Calculated properties

Calculations on Al2PAs (P-6m2) with DFT-PBEsol yield a lowest optical phonon at the zone centre (negative if imaginary) of 178.6 cm⁻¹.
With PET-MAD-S 1.6 (machine-learned potential), we obtain for BaAuSbSe3 (P21/m, No. 11) a lowest optical phonon at the zone centre (negative if imaginary) of 24.95 cm⁻¹.
Calculations on Ir5Rh4 (I4/mmm, No. 139) with PET-MAD-S 1.6 (machine-learned potential) yield a lowest optical phonon at the zone centre (negative if imaginary) of 106.6 cm⁻¹.
Calculations on LaYPS (R3m) with MACE-MPA-0 (machine-learned potential) yield a lowest optical phonon at the zone centre (negative if imaginary) of 103.4 cm⁻¹.
With MACE-MPA-0 (machine-learned potential), we obtain for Ti3Se (Cmcm) a lowest optical phonon at the zone centre (negative if imaginary) of 92.63 cm⁻¹.
With DFT-PBEsol, we obtain for ScMnRh2 (Fm-3m, No. 225) a lowest optical phonon at the zone centre (negative if imaginary) of 162.3 cm⁻¹.
With MACE-MPA-0 (machine-learned potential), we obtain for Ca3RhIn3Ge2 (P-62m, No. 189) a lowest optical phonon at the zone centre (negative if imaginary) of 82.37 cm⁻¹.
With DFT-PBEsol, we obtain for In2GaSb3 (Imm2, No. 44) a lowest optical phonon at the zone centre (negative if imaginary) of 41.83 cm⁻¹.
With SevenNet-l3i5 (machine-learned potential), we obtain for ZrNi2In5 (I4/mmm, No. 139) a lowest optical phonon at the zone centre (negative if imaginary) of 16.43 cm⁻¹.
Calculations on Bi5Se8 (F-43m, No. 216) with PET-OMat-S (machine-learned potential) yield a lowest optical phonon at the zone centre (negative if imaginary) of 35.05 cm⁻¹.
With SevenNet-0 (machine-learned potential), we obtain for CaCu2Zn2 (I4/mmm, No. 139) a lowest optical phonon at the zone centre (negative if imaginary) of 42.98 cm⁻¹.
Calculations on Zr2PdAl2 (P4/mbm, No. 127) with SevenNet-l3i5 (machine-learned potential) yield a lowest optical phonon at the zone centre (negative if imaginary) of 46.53 cm⁻¹.
Calculations on Ba2CaS3 (Immm, No. 71) with DFT-PBEsol yield a lowest optical phonon at the zone centre (negative if imaginary) of 73.50 cm⁻¹, a mean electronic relative permittivity of 5.117 and a long-wavelength refractive index (mean over directions) of 2.262.
With DFT-PBEsol, we obtain for Cd2Hg2ZnS5 (I-4m2) a lowest optical phonon at the zone centre (negative if imaginary) of 27.07 cm⁻¹.
With DFT-PBEsol, we obtain for La4Ga2Al (R-3m, No. 166) a lowest optical phonon at the zone centre (negative if imaginary) of 50.73 cm⁻¹.
Calculations on Sr4In2Ga (R-3m) with PET-MAD-S 1.6 (machine-learned potential) yield a lowest optical phonon at the zone centre (negative if imaginary) of 55.33 cm⁻¹.
Calculations on CoAu5 (P4/mmm, No. 123) with SevenNet-l3i5 (machine-learned potential) yield a lowest optical phonon at the zone centre (negative if imaginary) of 35.71 cm⁻¹.
Calculations on Ba2MgAu (P4/mmm, No. 123) with PET-OMat-S (machine-learned potential) yield a lowest optical phonon at the zone centre (negative if imaginary) of 49.04 cm⁻¹.
With PET-OMat-S (machine-learned potential), we obtain for Ti2NbPt3 (Imma, No. 74) a lowest optical phonon at the zone centre (negative if imaginary) of 73.34 cm⁻¹.
With PET-OMAD-S (machine-learned potential), we obtain for ordered Ga0.2Al0.8As (I-4m2, No. 119) a lowest optical phonon at the zone centre (negative if imaginary) of 62.54 cm⁻¹.
With PET-OMAD-S (machine-learned potential), we obtain for Hf2CuGa2 (P4/mbm, No. 127) a lowest optical phonon at the zone centre (negative if imaginary) of 39.82 cm⁻¹.
With EAM (force field), we obtain for Ag3Cu2Al3 (R3m, No. 160) a lowest optical phonon at the zone centre (negative if imaginary) of 34.19 cm⁻¹.
With PET-MAD-S 1.6+D3(BJ) (machine-learned potential), we obtain for CaSb2F12 (P-1, No. 2) a lowest optical phonon at the zone centre (negative if imaginary) of 49.02 cm⁻¹.
With PET-MAD-S 1.6 (machine-learned potential), we obtain for SrZn2AlSi (I4mm) a lowest optical phonon at the zone centre (negative if imaginary) of 79.38 cm⁻¹.